Simulation summary

When a surface P atom (bonded to 3 In, and to W of the adsorbate; 0.3 Å below the adsorbate-free surface's top heavy atom) beside the adsorbed product of the step WF6 → WF5* + F* on bare InP(110) (coverage 0.68 per nm²) is calculated with r²SCAN ΔSCF on r²SCAN+rVV10 geometries (remark: its lab check passed, but had no case like this; the product may have lower forms; less sure, as electrons probably drifted into a level that the hole pulls down), the P 2p3/2 core ionization energy (relative to the vacuum level of the surface with no adsorbate, calibrated using one experimental peak) is 133.68 eV, the XPS chemical shift of P 2p3/2 from the substrate component is 0.36 eV and the screening component of the substrate-referenced phosphorus 2p3/2 binding-energy shift is 0.22 eV.
We ran HSE06 ΔSCF on r²SCAN+rVV10 geometries on a P atom (in C4H10O3P; bonded to 3 O and C) of reacted BuPO3H2 (split into C4H10O3P (on Hf) and H (on O)) on amorphous HfO₂ with 6.7 OH groups/nm² (adsorbed at an areal density of 0.42/nm²) (remark: its lab check passed, but had no case like this; one small patch, and a learned potential made the glass; other products may be lower) and found that its P 2p3/2 core ionization energy (relative to the vacuum level of the surface with no adsorbate, calibrated using one experimental peak) is 137.61 eV.